Computed values

CsCrZrF7 [Amm2]
functional: r²SCAN+U
calculated direct band gap: 1.98 eV

Sm4N2S3 [C2/m, #12]
functional: HSE
remark: 4f levels left out
calculated direct band gap: 2.12 eV